Calculated properties

Formula & Space group & Functional & Enthalpy of formation [eV/atom] \\
\hline
tetragonal BaRh2GeP & I4mm & PBEsol & -0.93 \\